DFT results

At the B2GP-PLYP-D3(BJ)//ωB97X-D3(BJ) level, H⁺ fragment ion production via e⁻ + H$_2$S$_2$ → HSS + H⁺ + 2e⁻ in the gas phase (parent molecule: disulfane) (remark: not checked against measurements) shows a thermochemical threshold energy at 0 K of 16.56 eV.
According to ωB97M-V//ωB97X-D3(BJ), the gas-phase dissociative ionization e⁻ + SiH2(NMe2)2 → SiH2(NMe2) + NMe2⁺ + 2 e⁻ (remark: not checked against measurements; a ground state's spin is unsure; the ion is taken intact, though it has a lower isomer) has a thermochemical threshold energy at 0 K of 12.81 eV.
At the B2GP-PLYP-D3(BJ)//ωB97X-D3(BJ) level, the gas-phase dissociative electron attachment e⁻ + W(CO)5(CNMe) → W(CO)4(CNMe)⁻ + CO (CNMe: methyl isocyanide) (remark: not checked against measurements) shows a thermochemical threshold energy at 0 K of 0.37 eV.
According to r2SCAN-D4//ωB97X-D3(BJ), O⁺ fragment ion production via e⁻ + SeOF$_3$ → SeF$_3$ + O⁺ + 2e⁻ in the gas phase (remark: not checked against measurements) has a thermochemical threshold energy at 0 K of 16.60 eV.
At the B2GP-PLYP-D3(BJ)//ωB97X-D3(BJ) level, the gas-phase dissociative electron attachment e⁻ + SiCl(OH)3 → Si(OH)3⁻ + Cl (remark: not checked against measurements) shows a thermochemical threshold energy at 0 K of 3.76 eV.
According to PBE0-D3(BJ)//ωB97X-D3(BJ), the gas-phase dissociative electron attachment e⁻ + Mg(thd)2 → Mg(thd)⁻ + thd (thd: 2,2,6,6-tetramethyl-3,5-heptanedionato) (remark: not checked against measurements) has a thermochemical threshold energy at 0 K of 4.78 eV.
At the ωB97M-V//ωB97X-D3(BJ) level, the gas-phase dissociative ionization e⁻ + TiCl3(OCH2CF3) → TiCl3 + OCH2CF3⁺ (rearranged) + 2 e⁻ (remark: not checked against measurements) shows a thermochemical threshold energy at 0 K of 11.57 eV.
At the ωB97M-V//ωB97X-D3(BJ) level, the gas-phase dissociative ionization e⁻ + GaMeF2 → GaMeF + F⁺ + 2 e⁻ (remark: not checked against measurements) shows a thermochemical threshold energy at 0 K of 22.89 eV.
According to r2SCAN-D4//ωB97X-D3(BJ), the gas-phase dissociative ionization e⁻ + Zr(NH2)2(NMe2) → Zr(NH2)2⁺ + NMe2 + 2 e⁻ (remark: not checked against measurements) has a thermochemical threshold energy at 0 K of 9.81 eV.
According to ωB97M-V//ωB97X-D3(BJ), the CrO$_2$ + Br⁻ channel of DEA to gaseous CrO$_2$Br (remark: not checked against measurements) has a thermochemical threshold energy at 0 K of -0.47 eV.
According to B2GP-PLYP-D3(BJ)//ωB97X-D3(BJ), electron-impact cracking of FeI$_2$ gas to FeI⁺ + I + 2e⁻ (remark: not checked against measurements; includes a large, rough spin-orbit shift) has a thermochemical threshold energy at 0 K of 11.01 eV.
According to r2SCAN-D4//ωB97X-D3(BJ), the gas-phase dissociative ionization e⁻ + RhMeCl → RhCl + CH3⁺ + 2 e⁻ (remark: not checked against measurements) has a thermochemical threshold energy at 0 K of 12.36 eV.
At the ωB97M-V//ωB97X-D3(BJ) level, the gas-phase dissociative ionization e⁻ + In(allyl)Me → In(allyl) + CH3⁺ + 2 e⁻ (remark: not checked against measurements; a structure keeps a stray imaginary mode) shows a thermochemical threshold energy at 0 K of 10.60 eV.
At the ωB97M-V//ωB97X-D3(BJ) level, electron-impact cracking of W(O)H gas to WH⁺ + O + 2e⁻ (remark: not checked against measurements) shows a thermochemical threshold energy at 0 K of 15.02 eV.
According to ωB97M-V//ωB97X-D3(BJ), the gas-phase dissociative ionization e⁻ + TaCl4(acac) → TaCl4⁺ + acac + 2 e⁻ (acac: acetylacetonato) (remark: not checked against measurements) has a thermochemical threshold energy at 0 K of 11.50 eV.
According to B2GP-PLYP-D3(BJ)//ωB97X-D3(BJ), the gas-phase dissociative ionization e⁻ + nHexNH2 → CH3CH2CH2CH2CH2CH2NH⁺ (rearranged) + H + 2 e⁻ (parent molecule: hexylamine) (remark: this method's mean absolute error is over its lab check's limit) has a thermochemical threshold energy at 0 K of 9.23 eV.